First-principles data

Formula & System & Method & Remark & IR band strength lost per cell, taken as that of one line with the same peak amplitude [km/mol] \\
\hline
(101) face of α-cristobalite SiO2 bearing 2.4 –OSi(CH3)3 and 2.4 –OH groups per square nanometer & loss peak (mostly the O-H stretch of OH bonded to Si) in the infrared difference spectrum (after less before, reacting groups only, field normal to the surface, 20 cm-1 line width) of the step O-H* + HfCl4 → O-HfCl3* + HCl, 1.6 nm² cell & r2SCAN+rVV10 & not checked against measurements; one of several forms of this termination; the product may have lower forms & 6.5 \\